GaAl2Zn3Y6 (space group #71)
functional: SevenNet-l3i5 (machine-learned potential)
transverse speed of sound in a polycrystal: 2.042 km/s
elastic Debye temperature: 239.6 K

Bi2Zn3Sr3AsH3 (space group #146)
functional: DFT (LDA)
transverse speed of sound in a polycrystal: 2.341 km/s
elastic Debye temperature: 285.9 K